Computed values

Compound & Symmetry & Method & Remark & Highest phonon wavenumber at q = 0 (without LO–TO splitting) [1/cm] \\
\hline
Pt2Si2TiW & P2_1/m & PET-OMat-S (machine-learned potential) & without LO-TO splitting & 433 \\
Lu3In5 & Cmmm & GGA-PBEsol & without LO-TO splitting & 148 \\